{"compound": "nickel disilicide", "space_group": "No. 225", "system": "Bi diffusing by the vacancy mechanism, on the Si sublattice, in a pair with one Si vacancy", "method": "r2SCAN", "remark": "not checked against measurements; an upper bound; activation energies built on it missed their lab check", "3D migration barrier [eV]": 1.64, "highest transition-state energy among the impurity hops, referenced to the ground-state impurity–vacancy complex [eV]": 0.66}
{"compound": "α-cristobalite SiO2(101) with 4.9 OCH3 per nm²", "system": "etch step (*O)3Si(OCH3) + HF(g) + HF(g) → (*O)2SiF(OCH3) + *OH + HF(g) (HF breaking the Si-O back bond, with a second HF as the proton's relay), 1.63 nm² cell", "method": "r2SCAN+rVV10", "highest occupied energy level of the slab relative to vacuum after the reaction step and removal of any gaseous product [eV]": -6.63, "lowest unoccupied energy level of the slab relative to vacuum after the reaction step and removal of any gaseous product [eV]": -0.46, "outward dipole difference per cell, μ_final − μ_initial, between the surfaces after and before the step, with any gaseous product desorbed [e Å]": 0.05}
{"compound": "monoclinic hafnia", "space_group": "No. 14", "system": "substitutional Ta on the Hf site adjacent to substitutional Zr on the Hf site, charge -1, spin 1, about C1 symmetry, nucleus: O with 1 Zr at 2.15 Å, 2 Hf at 2.15 to 2.23 Å and 1 Ta at 2.20 Å, 2.2 Å from the atom with the most spin", "method": "HSE06", "local p-channel spin population (PAW-sphere projection) [electrons]": 0.013}
{"compound": "Ni(CH3NC(CH3)NCH2) adsorbed on Al-terminated Ni2Al3(10-11)", "method": "RPBE//rev-vdW-DF2", "remark": "the same calculation in rev-vdW-DF2 missed its lab check", "formation energy ΔEf with respect to solid nickel and gaseous CH4, NH3 and H2 [eV]": 4.04}
{"compound": "the aqueous cleavage of the Si-Si bond of Si(SiH3)(OH)2-SiH3 (a cluster model of silicon) by HF", "system": "1 further explicit water, etchant at 1 mol/L, associative path", "method": "r2SCAN-D4/SMD//B3LYP-D4", "remark": "this method missed its lab check; the change with temperature is unreliable", "log10 k (Eyring, per bond, k in s⁻¹, 80 °C, 1 M etchant)": -0.9}
{"compound": "beryllium at the coincidence-lattice interface of copper (111) with the nitrogen-terminated (111) face of TiN", "system": "most open Cu site substituted (one solute per 0.66 nm²), 4:3 commensurate cells, misorientation 30°, TiN strains -2.4% and -2.4%", "method": "r2SCAN", "remark": "not checked against measurements; an idealized interface, with no sites tried inside the TiN", "E_seg vs. substitutional solute in bulk Cu (E_seg < 0: segregation favored) [eV]": -0.02}
{"compound": "single-layer WSe2 nanosheet", "system": "one impact of a neutral 15 eV Ar atom, θin = 0°, aimed 0.1 Å from the topmost atom, here Se, along a line 0.10 Å from Se in the top level and 1.81 Å from W 1.7 Å below the top level, surface at 0 K, depth below the host's top atom, negative if above", "method": "r2SCAN molecular dynamics", "remark": "one trajectory, not a mean", "nearest-neighbor distance of the projectile at t = 1.3 fs [Å]": 3.89, "nearest-neighbor distance of the projectile at t = 8.9 fs [Å]": 3.24, "nearest-neighbor distance of the projectile at t = 16.6 fs [Å]": 2.60, "nearest-neighbor distance of the projectile at t = 25 fs [Å]": 1.99, "nearest-neighbor distance of the projectile at t = 31.4 fs [Å]": 1.75, "nearest-neighbor distance of the projectile at t = 49.9 fs [Å]": 2.65}
{"compound": "the reactant complex of the gas-phase protolysis Mo(OH)Cl4 + H2O → Mo(OH)2Cl3 + HCl", "system": "doublet", "method": "r2SCAN-D4//ωB97X-D3(BJ)", "remark": "not checked against measurements", "enthalpy minus the summed enthalpies of the isolated reactants, all at 298 K [kJ mol⁻¹]": -54.0}
{"compound": "HfO2-on-SiO2 dielectric stack on the (001) surface of silicon", "system": "O atom (bonded to 3 Hf at 2.03 to 2.16 Å; 2.5 Å from the defect's centre; 3.4 Å into the amorphous HfO2 from the SiO2/HfO2 interface nearest the channel's upper face) at an O vacancy (charge 0; 2.7 Å into the amorphous HfO2 from the SiO2/HfO2 interface nearest the channel's upper face) in a stack", "method": "HSE06 ΔSCF", "remark": "atoms' shifts narrowly missed their lab check; one small model of the interface; includes this model's interface dipole", "shift in the oxygen 1s binding energy from its average in the interior of the amorphous SiO2 on the channel's upper face in the structure without the defect [eV]": -1.59}
{"compound": "amorphous Ga-Zn-O with Ga:Zn = 5:1", "system": "O atom (bonded to 2 Ga; 3.34 Å from the defect) at interstitial H (charge +1; as a hydroxyl; nearest metals Ga at 2.3 Å, Zn at 2.4 Å, Zn at 2.8 Å, Ga at 3.0 Å and Ga at 3.3 Å)", "method": "HSE06 on r2SCAN geometries", "remark": "such values missed their lab check; a learned potential made the glass", "¹⁷O C_Q [MHz]": 5.37}
{"compound": "alpha-quartz GeO2", "space_group": "P3121", "system": "Hf on Ge's site next to interstitial H, charge 0, spin 1/2, about C1 symmetry, nucleus: O with 2 Ge at 1.73 to 1.80 Å, 1.8 Å from the atom with the most spin", "method": "HSE06", "remark": "this charge is never the stable one", "smallest-magnitude principal value of the ¹⁷O hyperfine tensor [MHz]": -70.8, "¹⁷O HFC principal value Aii (second largest in magnitude) [MHz]": -71.7, "¹⁷O A-tensor eigenvalue of largest magnitude [MHz]": -144, "core-polarization contribution to the ¹⁷O isotropic hyperfine coupling constant [MHz]": 19.2}
{"compound": "cubic yttria", "system": "substitutional Hf on the Y site, on Y bonded to 6 O at 2.28 Å on average, magnetization 1 μB per cell at charge 0 and 0 μB per cell at charge -1, not the lowest-energy form at charge -1", "method": "r2SCAN", "remark": "a lower electronic state was found; one charge would lose its carrier to a band; such values missed their lab check", "energy released on relaxing charge state 0 from the equilibrium geometry of charge state -1 to its own [eV]": 0.77, "S (q = 0, from the q = -1 geometry)": 19, "effective phonon energy ħΩ in charge state 0, along the 0/-1 configuration coordinate [meV]": 33, "energy released on relaxing charge state -1 from the equilibrium geometry of charge state 0 to its own [eV]": 0.52, "S (q = -1, from the q = 0 geometry)": 12, "effective phonon energy ħΩ in charge state -1, along the 0/-1 configuration coordinate [meV]": 28}
{"compound": "encounter complex of Ru(CH2CHCH2)2 and CH3CH2I en route to the oxidative-addition product Ru(CH2CHCH2)2(C2H5)I in the gas phase", "system": "spin multiplicity 1", "method": "ωB97X-D3(BJ)", "S − S(separated reactants) at 298 K and 1 bar [J/(mol K)]": -170.4, "Hirshfeld group charge Q of the atoms originating from the first reactant [e]": -0.18}
{"compound": "4H-SiC", "space_group": "P63mc", "system": "Ge on Si's site next to vanadium (V, which isn't a vacancy) on Si's site, 4H polytype, charge +1, on the Si site with 4 C at 1.89 to 1.90 Å and the Si site with 4 C at 1.88 to 1.89 Å, atom: Ge with 4 C at 1.95 to 1.99 Å, part of the defect", "method": "r2SCAN", "QTAIM atomic charge of Ge in the ground state [e]": 1.49}
{"compound": "amorphous indium gallium zinc oxide with an atomic ratio of In:Ga:Zn = 1:3:6", "system": "O atom (bonded to 4 Zn; 2.15 Å from the defect) at an O vacancy (charge +2; the missing O was bonded to 1 Ga and 3 Zn; nearest metals Zn at 2.0 Å, Zn at 2.0 Å, Ga at 2.2 Å, Zn at 2.8 Å and Ga at 3.0 Å)", "method": "HSE06 on r2SCAN geometries", "remark": "such values missed their lab check; a learned potential made the glass; includes a lasting rearrangement of the glass", "¹⁷O C_Q [MHz]": 2.24}
{"compound": "C6H6-precovered Mo(110) (1.7 C6H6 per nm²) with adsorbed N2O", "system": "in-plane cell area 1.75 nm²", "method": "rev-vdW-DF2", "remark": "an adsorbed state may be short-lived; it may split as it lands", "Bader net charge Q_ads [e]": -1.73, "work-function difference between the surface with and without the adsorbate [eV]": 0.16, "maximum harmonic vibrational wavenumber of the adsorbate [cm^-1]": 1094}
{"compound": "single Rh atom adsorbed on Au(111)", "method": "PBEsol", "remark": "the same calculation in r2SCAN+rVV10 missed its lab check on barriers; functionals disagree on its spin", "minimum activation energy for surface diffusion by hopping [eV]": 0.144}
{"compound": "Al8SbAs7", "space_group": "No. 216", "system": "substitutional B on the As site, ordered-alloy cell, site 4b, Al coordination number 4, mean interatomic distance to these Al atoms 2.48 Å", "method": "DD-RSH-CAM", "remark": "a further charge may be stable", "maximum stable charge state [e]": 0.00, "lowest charge state that is stable [e]": -2}
{"compound": "amorphous indium gallium zinc oxide with an atomic ratio of In:Ga:Zn = 3:1:1", "system": "In atom (bonded to 6 O; 3.36 Å from the defect) at an O vacancy holding two H (charge +2; as one H on metal and a hydroxyl; the missing O was bonded to 1 In and 2 Ga; nearest metals Ga at 1.9 Å, Ga at 2.2 Å, In at 2.8 Å, In at 3.4 Å and In at 3.5 Å)", "method": "LAK on r2SCAN geometries", "remark": "such values missed their lab check, which had only other elements; a learned potential made the glass", "¹¹⁵In NQCC (C_Q) [MHz]": 153}
{"compound": "(111) surface of TiN with a full NH overlayer where the next nitrogen layer would lie", "system": "Ti atom (in I3Ti; bonded to 3 I, and to 3 N of the surface) of the adsorbed product of the step N-H* + TiI4 → N-TiI3* + HI, at a coverage of 1.08/nm²", "method": "RPBE ΔSCF on r2SCAN+rVV10 geometries", "remark": "its lab check passed, but had no case like this; an idealized termination; the product may have lower forms; less sure for a transition metal in a compound", "titanium 2p3/2 core-electron binding energy shift (ΔCEBE) from the same level in the substrate [eV]": 0.58}
{"compound": "Al2SiO5 in non-crystalline form", "system": "reaction Si-O + HCl → Si-Cl + H-O of one molecule with one Si-O bond, attack on Si bonded to 4 O, cleaving one typical 1.61 Å bond to O that bridges 2 Si at 144°", "method": "r2SCAN+rVV10", "remark": "this method missed its lab check on reaction energies; a learned potential made the glass; other bonds change too; the search is unsure in glasses with a metal; includes a lasting rearrangement of the glass", "ΔG of reaction at 25 °C, 1 bar per gas [eV]": 2.57, "ΔG of reaction at 400 °C, 1 bar per gas [eV]": 3.17, "ΔG of reaction at 900 °C, 1 bar per gas [eV]": 3.93}
{"compound": "HfZrO4", "space_group": "Pc", "system": "La on Hf's site next to a vacancy of O, polar orthorhombic phase, Hf and Zr in alternate (001) planes, charge +2, spin 1/2, on the O site with 2 Hf and 1 Zr at a mean 2.11 Å, about C1 symmetry, nucleus: Zr with 7 O at 2.03 to 2.28 Å, 2.28 Å from the atom with the most spin", "method": "PBEsol on HSE06 geometries", "remark": "the defect's images may have set the spin's place; the isotropic part lacks core polarization", "⁹¹Zr anisotropic hyperfine coupling constant b (A∥ = a + 2b) [MHz]": -0.64}
{"compound": "Si(100)-(2×1), with one Cl on each dimer atom, after 3.4 exchanges per nm² of Cl for F", "system": "one impact of a neutral 25 eV Ar atom, incident along the normal, aimed at a point 0.1 Å from the highest Si atom, on a line that passes 0.58 Å from F 1.5 Å above the top and 0.10 Å from Si at the top, slab at 0 K", "method": "RPBE on r2SCAN geometries", "remark": "not checked against measurements; one trajectory, not a mean", "net energy change of the relaxed slab plus any departed species at rest, relative to the pristine slab and the free projectile [eV]": 3.34}
{"compound": "transition structure for formation of TaBr4Cl and BBrCl2 via gas-phase ligand exchange of TaBr5 with BCl3", "system": "step 2 of 2 along the singlet reaction coordinate", "method": "ωB97X-D3(BJ)", "r(Ta–Br) of the scissile bond [Å]": 2.81, "Mayer bond index of the Ta-Br bond that the reaction cleaves": 0.42, "r(B–Cl) of the scissile bond [Å]": 2.43, "Mayer bond index of the B-Cl bond that the reaction cleaves": 0.31, "Ta-Cl internuclear distance for the bond formed in going from reactants to products [Å]": 2.40, "Mayer bond order of the Ta–Cl bond formed in the reaction": 0.88}